Calculated properties

Sb₇GaP₂As₆ (Pmm2)
functional: r²SCAN
volume: 28.8 Å³ per atom

B₅N₃PAs (Imm2)
functional: PET-MAD-S 1.6 (machine-learned potential)
remark: without LO-TO splitting
highest-frequency Γ mode without LO–TO splitting: 1047 cm-1

Sn₂Si₄C₃Ge₃ (Pmm2), under biaxial strain of -1% in the (010) plane
functional: r²SCAN
electronic density of states near the Fermi level (within about 0.4 eV): 0.050 states/eV per atom
ΔE vs. the undeformed cell: 2.435 meV/atom
mean in-plane stress (negative in compression): -2.116 GPa

Al4As3N (Pm-3m), on the lattice of Ga4As3N
functional: r²SCAN
remark: doubtful
electronic density of states near the Fermi level (within about 0.2 eV): 0.354 states/eV per atom